Computed values

free-standing ZrO<sub>2</sub> slab (parent phase: polar orthorhombic Pca21, orientation: (100), cation layers: 6), polar axis c, 1×2 cell, bare, doped with 1 Y for Zr and 1 interstitial H per 51 Å² cell, dopants in the outermost cation layer
functional: one-shot HSE06 on r2SCAN+rVV10 orbitals and geometries
remark: not checked against measurements; the doped film is only metastable
solution energy (taking up bixbyite Y2O3 and H2O and giving off monoclinic ZrO2): -1.222 eV per Y